Computed values

crystal; space group; theory; result; observed
NaLi2Cu3Cl6; P31m; DFT-PBE; "density 2.827 g/cc; mean nearest-neighbor separation 2.375 Å; a-axis lattice constant 6.841 Å; unit-cell parameter c 6.381 Å; mean interatomic distance between lithium and its 4 nearest neighbouring atoms 2.350 Å; mean interatomic distance between sodium and its 4 nearest neighbouring atoms 2.668 Å"; -
wurtzite aluminium arsenide; P6₃mc; DFT-PBEsol; "density 3.686 g/cc; mean interatomic distance between aluminum and its 4 nearest neighbouring atoms 2.461 Å"; AlAs (F-43m): density = 3.79 g/cm³ (298 K)